Mg3AlTe3Br3 (R3) / r2SCAN+rVV10 / net magnetic moment: 0.00 μB per atom
P63/mmc Ti(0001)/Fm-3m LiCl(100) / r2SCAN+rVV10 (remark: this method failed a lab check: work of separation) / work of separation: 0.535 J/m²
LiTa4ON2 (R-3m), ISPIN = 1 / DFT (r2SCAN) / theoretical band gap: 0.00 eV
Fm-3m Cu(111)/Pm-3m HoTl(111) / r2SCAN+rVV10 / work of separation: 2.32 J/m² / shortest distance across: 2.61 Å / contact potential: 0.732 eV
Fm-3m NaF(100) covered by Cmcm CaAg(001) / r2SCAN+rVV10 with HSE06 band edges (remark: this method failed a lab check: a barrier's change between two metals on one substrate) / electron barrier: 1.56 eV / hole barrier: 7.28 eV
R-3m PtCoO2(0001)/P63/mmc WSe2(0001) / r2SCAN+rVV10 (remark: this method failed a lab check: work of separation) / work of separation: 2.12 J/m²
P6/mmm TaB2(10-12) on Fm-3m CaO(100) / r2SCAN+rVV10 / shortest distance across: 2.11 Å / interface dipole: 3.11 eV
ScZrTiReOs2 (P4mm) / DFT (r2SCAN) / theoretical band gap: 0.00 eV
P42/mnm MgF2(100)/C2/m Zn2V2O7(021), coincidence cell 3 / r2SCAN+rVV10 / work of separation: 0.622 J/m² / shortest distance across: 1.96 Å / interface dipole: 0.282 eV
K4InBr4Cl (I4/m) / G0W0@r2SCAN / theoretical excess of the least direct gap over the band gap by G0W0, before the exciton: 0.02 eV
Fm-3m LiCl(100)/Fm-3m NaF(100) heterointerface / r2SCAN+rVV10 with HSE06 band edges / valence offset (film less substrate): 1.44 eV / conduction offset (film less substrate): 0.495 eV
Fm-3m NaBr(100) on Fdd2 Ba3P4(110) / r2SCAN+rVV10 with HSE06 band edges / valence offset (film less substrate): -3.09 eV / conduction offset (film less substrate): 1.18 eV
La2ZrO5 (Pnma) / hybrid DFT (HSE06) / theoretical least direct gap: 5.21 eV / theoretical band gap with spin-orbit coupling: 5.20 eV
CuInTiTe3 (P21/m) / DFT (r2SCAN) / volume: 27.0 Å³ per atom
F-43m AlSb(100) covered by P21/m ZrTe3(001) / r2SCAN+rVV10 with HSE06 band edges (remark: this method failed a lab check: a barrier's change between two metals on one substrate) / electron barrier: 1.35 eV / hole barrier: 0.203 eV
BeGa2SnP4 (211) (I-4) / DFT (r2SCAN) / surface energy: 1.09 J/m²
Fm-3m CaO(100)/Fd-3m Ge(111) / r2SCAN+rVV10 / work of separation: 0.782 J/m² / shortest distance across: 1.93 Å / interface dipole: -2.96 eV
Fm-3m TiN(100)/Cmcm YBO3(100) / r2SCAN+rVV10 (remark: this method failed a lab check: work of separation) / work of separation: 1.06 J/m²
Cmcm Y3Ge4(001)/Pnma Sr2Si(001) / r2SCAN+rVV10 (remark: this method failed a lab check: work of separation) / work of separation: 1.39 J/m²
P-3m1 MgCl2(0001)/R3m InSe(0001) / r2SCAN+rVV10 / work of separation: 0.178 J/m² / shortest distance across: 3.56 Å / interface dipole: -0.0548 eV
F-43m InAs(110)/C2/m As2Te3(201) heterointerface / r2SCAN+rVV10 with HSE06 band edges / valence offset (film less substrate): 0.197 eV / conduction offset (film less substrate): -0.177 eV
PtSeTe/PtSSe bilayer / r2SCAN+rVV10 with HSE06 band edges / electron barrier from the lower sheet into the upper: 0.0803 eV
Fd-3m La2Hf2O7(110)/I4/mmm Ba2ZrS4(110) heterointerface / r2SCAN+rVV10 with HSE06 band edges / valence offset (film less substrate): -1.40 eV / conduction offset (film less substrate): 3.14 eV
Pbcn Mo2C(010)/F-43m BN(110) / r2SCAN+rVV10 (remark: this method failed a lab check: work of separation) / work of separation: 2.39 J/m²
Cd9O2S7 (P-4m2) / derived from HSE06 and from an estimate of the branch point (r2SCAN+rVV10) / shifted height of the branch point above the conduction-band bottom: 0.81 eV
P4/nmm AgLaOS(102)/R-3m Ba3Nb2O8(01-12) heterointerface / r2SCAN+rVV10 with HSE06 band edges / valence offset (film less substrate): 2.67 eV / conduction offset (film less substrate): -1.13 eV
Aea2 Si2CN4(100)/Fd-3m ZnAl2S4(100) / r2SCAN+rVV10 / work of separation: 1.22 J/m² / shortest distance across: 1.84 Å / interface dipole: -0.619 eV
Fm-3m LiF(100)/Fm-3m Ba2MgWO6(100) / r2SCAN+rVV10 / work of separation: 1.32 J/m² / shortest distance across: 2.01 Å / interface dipole: -0.511 eV
Ti4Re2Co3Be (P4/mmm) / DFT (r2SCAN) / volume: 13.3 Å³ per atom
Pca21 HfO2(110) covered by P63/mcm Ti5Si3(10-10) / r2SCAN+rVV10 with HSE06 band edges (remark: this method failed a lab check: a barrier's change between two metals on one substrate) / electron barrier: 1.15 eV / hole barrier: 4.89 eV
Fm-3m CoSi2(110)/Pnnm CrB4(101) / r2SCAN+rVV10 / work of separation: 3.07 J/m² / shortest distance across: 1.99 Å / contact potential: -0.365 eV
La3Ti4O12 (R32) / DFT (r2SCAN) / density: 5.62 g/cm³ / energy above competing phases: 22 meV/atom / cohesive energy: 6.96 eV/atom / states at Fermi level: 0.16 per eV per atom